| compound | space group | case | method | result |
|---|---|---|---|---|
| hexagonal SrAgSb | P6_3mc | keeping the CaAgSb lattice | DFT-PBEsol | mean nearest-neighbour distance 2.884 Å; mean distance between the strontium site and the 14 closest atoms 3.375 Å |
| tetragonal CdAl2O4 | P-42m | - | r²SCAN+D3(BJ) | theoretical minimum vertical band gap 3.093 eV |